At the ωB97M-V//r2SCAN+rVV10 level, tBuNH2 adsorbed on hydroxylated monoclinic ZrO2(-111), with 4.5 bridging OH per nm² (coverage 0.75 per nm², intact) (remark: not checked against measurements) shows an E_ads (negative for stable adsorption) of -1.52 eV.
At the RPBE-D3//r2SCAN+rVV10 level, Si2H6 on the clean rutile SnO2(110) surface (coverage 0.78 per nm², intact) (remark: not checked against measurements; depends on the slab's thickness; at best metastable, as a reacted form is lower in r2SCAN+rVV10) shows an E_ads (negative for stable adsorption) of -0.65 eV.
According to HSE06-D3//r2SCAN+rVV10, CF3COOH adsorbed on fluorinated monoclinic HfO2(-111), with 18.3 F per nm² (coverage 0.76 per nm², intact) (remark: not checked against measurements; the surface is metastable, as it has a lower form; a bond of the surface opens) has an E_ads (negative for stable adsorption) of -1.17 eV.
At the rev-vdW-DF2 level, hexafluorobutadiene adsorbed on bare NiSi(010), in the setting Pnma, whose b is the shortest axis (coverage 0.89 per nm², intact) (remark: not checked against measurements; may include a relaxation of the slab itself; the thin slab distorts; the surface is metastable, as it has a lower form; at best metastable, as a reacted form is lower in r2SCAN+rVV10) shows an E_ads (negative for stable adsorption) of -2.28 eV.
At the r2SCAN+rVV10 level, SiMe3Cl adsorbed on bare hexagonal La2O3(0001) (coverage 0.83 per nm², intact) (remark: not checked against measurements; at best metastable, as a reacted form is lower in r2SCAN+rVV10) shows an E_ads (negative for stable adsorption) of -0.58 eV.
According to HSE06-D3//r2SCAN+rVV10, Zr(NMe2)4 adsorbed on bare β-Ga2O3(010) (coverage 0.73 per nm², intact) (remark: not checked against measurements; partly dissociated, with a bond stretched by over 18%; the surface is metastable, as it has a lower form; a bond of the surface opens) has an E_ads (negative for stable adsorption) of -5.68 eV.
According to r2SCAN+rVV10//rev-vdW-DF2, cyclo[CH2CH2CH2CH2CH2] adsorbed on Ir(111) (remark: the same calculation in rev-vdW-DF2 missed its lab check) has an adsorption energy (negative values indicate binding) of -0.81 eV and a formation energy (reference species: CH4(g), H2(g)) of 3.12 eV.
At the r2SCAN+rVV10//rev-vdW-DF2 level, Al(C2H5)2(MeCp) adsorbed on Al/Sc-terminated Al3Sc(111) (remark: the same calculation in rev-vdW-DF2 missed its lab check) shows an adsorption energy (negative values indicate binding) of -1.65 eV and a formation energy E_f with respect to solid aluminum and gaseous CH4 and H2 of 8.59 eV.
At the r2SCAN+rVV10 level, SiF4 adsorbed on the hydrogen-terminated Si0.5Ge0.5(100) surface with a (2×1) dimer reconstruction and a single H on each dimer atom (coverage 0.82 per nm², intact) (remark: not checked against measurements; one random arrangement of the alloy) shows an E_ads (negative for stable adsorption) of -0.26 eV.
At the RPBE//rev-vdW-DF2 level, SiCl2F2 adsorbed on Si-terminated TaSi2(10-12) (remark: the same calculation in rev-vdW-DF2 missed its lab check) shows an adsorption energy (negative values indicate binding) of 0.18 eV and a ΔEf [HF(g)/SiH4(g)/HCl(g)/H2(g) reference] of -3.51 eV.
According to r2SCAN+rVV10, HexSH adsorbed on amorphous SiO2 with 4.1 OH per nm² (coverage 0.69 per nm², intact) (remark: this method missed its lab check; one small patch, and a learned potential made the glass; the surface is metastable, as it has a lower form) has an E_ads (negative for stable adsorption) of -1.05 eV.
According to RPBE//rev-vdW-DF2, Ni(iPr-dad)2 adsorbed on Si-terminated NiSi2(111) (iPr-dad: 1,4-diisopropyl-1,4-diazabutadiene) (remark: the same calculation in rev-vdW-DF2 missed its lab check) has an adsorption energy (negative values indicate binding) of 0.45 eV and a formation energy ΔEf with respect to solid nickel and gaseous CH4, NH3 and H2 of 19.95 eV.
According to RPA+rSE@PBEsol//r2SCAN+rVV10, SiCl4 adsorbate on the (110) face of fluorinated rutile TiO2, 5.2 terminal F/nm² and 5.2 bridging F/nm² (coverage 0.87 per nm², intact) (remark: not checked against measurements; depends on the slab's thickness; the surface is metastable, as it has a lower form) has an E_ads (negative for stable adsorption) of -0.39 eV.
According to rev-vdW-DF2, SiMeCl3 adsorbed on bare NiAl(110) (coverage 1.08 per nm², intact) (remark: the same calculation in r2SCAN+rVV10 missed its lab check; at best metastable, as a reacted form is lower in r2SCAN+rVV10) has an E_ads (negative for stable adsorption) of -0.38 eV.
At the RPBE//rev-vdW-DF2 level, atomic chlorine adsorbed on rhodium (211) (remark: the same calculation in rev-vdW-DF2 missed its lab check) shows an adsorption energy (negative values indicate binding) of -3.40 eV and a formation energy (reference species: HCl(g), H2(g)) of -1.20 eV.
According to vdW-DF2, ZrCl4 adsorbed on TiN(111), with a full layer of O in the places of the next N (coverage 1.08 per nm², intact) (remark: not checked against measurements; an idealized termination; at best metastable, as a reacted form is lower in r2SCAN+rVV10) has an E_ads (negative for stable adsorption) of -0.45 eV.
According to ωB97M-V//r2SCAN+rVV10, fluorine adatom on bromine-terminated silicon (100)-(2×1) with one bromine atom on each dimer atom (coverage 0.85 per nm²) (remark: not checked against measurements; a bond of the surface opens) has an E_ads (negative for stable adsorption) of -3.56 eV and an Ead referenced to 0.5 F2 of -2.74 eV.
At the ωB97M-V//r2SCAN+rVV10 level, H2Se adsorbate on a fluorinated α-Al2O3(0001) slab, 15.3 bridging F atoms/nm² (coverage 0.73 per nm², intact) (remark: not checked against measurements) shows an E_ads (negative for stable adsorption) of -0.16 eV.
According to RPBE//rev-vdW-DF2, CoCl2 adsorbed on Co/Si-terminated CoSi2(110) (remark: the same calculation in rev-vdW-DF2 missed its lab check) has an adsorption energy (negative values indicate binding) of -2.27 eV and a formation energy E_f with respect to solid cobalt and gaseous HCl and H2 of -1.35 eV.
According to HSE06-D3//r2SCAN+rVV10, butanal adsorbed on bare Cu2O(111) (coverage 0.81 per nm², intact) has an E_ads (negative for stable adsorption) of -1.35 eV.
According to r2SCAN+rVV10, NH3 adsorbed on graphite(0001) (coverage 0.77 per nm², intact) has an E_ads (negative for stable adsorption) of -0.15 eV.
At the RPBE-D3//r2SCAN+rVV10 level, H2O adsorbed on fluorinated bixbyite In2O3(111) with 3.4 bridging F per nm² (coverage 0.56 per nm², intact) (remark: not checked against measurements) shows an E_ads (negative for stable adsorption) of -0.88 eV.
At the RPBE//rev-vdW-DF2 level, adsorbed SiCl3N(CH3)2 on the silicon-terminated (210) surface of TiSi (indexed with b < c < a) (remark: the same calculation in rev-vdW-DF2 missed its lab check) shows an adsorption energy (negative values indicate binding) of 0.27 eV and a ΔEf (references: CH4(g), NH3(g), SiH4(g), HCl(g), H2(g)) of 0.09 eV.
According to r2SCAN+rVV10, MeSH adsorbed on amorphous Si2N2O with 1.7 NH2, 3.4 OH and 3.4 NH per nm² (coverage 0.85 per nm², intact) (remark: not checked against measurements; one small patch, and a learned potential made the glass; the surface is metastable, as it has a lower form) has an E_ads (negative for stable adsorption) of -0.55 eV.